DFT results

Crystal & Space group & System & Theory & Remark & Result \\
\hline
D03 Cu$_3$Al & - & substitutional Bi impurity at the Al site, 1 of 8 replaced & r2SCAN meta-GGA & - & a-axis lattice constant 5.853 Å; mean dopant-site bond length (CN = 8) 2.663 Å; volume change per atom 3.715 % \\
monoclinic WMo3S6Te2 & Pm & - & r2SCAN+rVV10 & - & a-axis lattice constant 5.613 Å; lattice constant b 3.263 Å; c 13.16 Å \\
tetragonal ZrGeO4(101) surface & I4_1/a & 13.3 Å thick film & TASK & - & EA 1.41 eV \\
tetragonal IrAgCu6 & P4/mmm & neutral V_Cu (next to 2 Ag, 8 Cu and 2 Ir), 32-atom host supercell & DFT-LDA & - & density of states within about 0.4 eV of the Fermi energy 0.608 states/eV per atom \\
monoclinic Ti2Cr2C3(001) surface & C2/m & 4.8 Å thick film & HSE06 hybrid DFT & doubtful: it includes the strain energy of another functional's geometry & specific surface energy 2.44 J m⁻² \\
trigonal Co5Ni2Ge4 & P3m1 & Pt_Co (next to 7 Co, 6 Ge and 1 Ni), sublattice concentration 1/15 & AM05 & doubtful: it includes the strain energy of another functional's geometry & energy of substitution -0.17 eV \\
monoclinic TiSi2C3 & Cm & neutral V_Si (site 2 of 4), supercell size: 48 atoms, reference: pure elements & HSE06 hybrid DFT & - & defect formation enthalpy ΔHf 5.58 eV \\
triclinic Be2Sn2P3Sb & P1 & - & DFT-LDA & - & theoretical band-gap energy 0.34 eV \\
monoclinic Ag8Al7Sn & C2/m & two dopants in close proximity & DFT (PBEsol) & - & density of states within about 0.4 eV of the Fermi energy 0.300 states/eV per atom \\
hexagonal Hf4ZnInN2 & P-6m2 & neutral Hf_Zn, supercell size: 32 atoms, reference: pure elements & DFT-LDA & doubtful: it includes the strain energy of another functional's geometry & defect formation enthalpy ΔHf 0.59 eV \\
rhombohedral Li2YO6I(11-20) surface & R-3 & 5.1 Å thick film & DFT (PBEsol) & - & VBM depth below vacuum 6.07 eV \\
monoclinic ordered Ge0.5Si6.5C & Cm & neutral V_Si (site 8 of 10), 32-atom host supercell & SG4 & - & density of states within about 0.4 eV of the Fermi energy 0.182 states/eV per atom \\
tetragonal Ni9CuSi2 & P4/mmm & neutral V_Cu, 48-atom host supercell & r2SCAN meta-GGA & - & density of states within about 0.4 eV of the Fermi energy 0.775 states/eV per atom; near-EF spin polarization -46.68 %; cell spin magnetic moment 12 μB; maximum local spin moment 0.672 μB \\
tetragonal Na3CoO2(100) surface & P4_2/mnm & 9.3 Å thick film & r2SCAN meta-GGA & - & maximum local spin moment 1.741 μB \\
tetragonal CoAl2 & P4/mmm & - & DFT (PBEsol) & - & density of states within about 0.4 eV of the Fermi energy 0.451 states/eV per atom \\
orthorhombic Ca2MgS3(010) surface & Immm & 13.8 Å thick film & rMS-RPBEl & - & VBM depth below vacuum 4.90 eV \\